optPBE-vdW predicts that Al substituting for Ge in BaRh3Ge2 [P6/mmm] (1 in 12) has an electronic density of states near the Fermi level (within about 0.4 eV) of 0.380 states/eV per atom. DFT-PBEsol predicts that a gold dopant on a platinum site (AuPt) in SrPt4Ge12 [Im-3, No. 204] (12.5% Au) has an electronic density of states near the Fermi level (within about 0.4 eV) of 0.466 states/eV per atom. DFT-PBEsol gives Sn substituting for W (site 1 of 2) in Ta3W4N7 [P-6m2] (8.33% Sn) an electronic density of states near the Fermi level (within about 0.4 eV) of 0.309 states/eV per atom. optB88-vdW gives Ba2Zn4AlSn3 [P-4m2, No. 115] (remark: doubtful) an electronic density of states near the Fermi level (within about 0.4 eV) of 0.288 states/eV per atom. r²SCAN+D3(BJ)+SOC gives Sc10Sb3As3 [P-62m, No. 189] an electronic density of states near the Fermi level (within about 0.4 eV) of 0.745 states/eV per atom. vdW-DF2 gives ZrSn2TeSSe4 [Cm, No. 8] an electronic density of states near the Fermi level (within about 0.4 eV) of 0.208 states/eV per atom. rev-vdW-DF2 predicts that a tungsten dopant on a zirconium site (WZr) in Co2ZrSi2 [I4/mmm, No. 139] (1 in 5) has an electronic density of states near the Fermi level (within about 0.4 eV) of 0.578 states/eV per atom. BEEF-vdW predicts that Se substituting for S (4-fold site) in Sc3S4 [P-1] (1 in 16) has an electronic density of states near the Fermi level (within about 0.4 eV) of 0.333 states/eV per atom. BLYP gives Si substituting for Al in Ca4Zn2Al [R-3m] (1 in 4) an electronic density of states near the Fermi level (within about 0.4 eV) of 0.696 states/eV per atom. DFT (r2SCAN) gives BaCrNiAs2 [I-4m2, No. 119] (remark: doubtful) an electronic density of states near the Fermi level (within about 0.4 eV) of 0.392 states/eV per atom, a spin polarization ratio near the Fermi energy of 82.85 % and a maximum local spin moment of 2.874 Bohr magnetons. DFT (r2SCAN) predicts that TiAl2 [Pmmn, No. 59] has an electronic density of states near the Fermi level (within about 0.4 eV) of 0.655 states/eV per atom. DFT-PBEsol gives an aluminum dopant on a copper site (AlCu) in tetragonal SrCuO2 (12.5% Al) an electronic density of states near the Fermi level (within about 0.4 eV) of 0.161 states/eV per atom.